Simulation summary

## HfN3TaV [P-6, #174]
DFT-PBEsol results
incompressibility: 279 GPa

## BiSbIn2O6 [Pmn21], +1% uniaxial strain along [001]
optB88-vdW results
strain-induced change in total energy: 0.557 meV atom⁻¹
longitudinal stress in uniaxial tension (+) or compression (−): 1.261 GPa